* CdPb4Se3Te2 (Cm): HSE06 hybrid DFT calculated direct gap Eg,dir 1.298 eV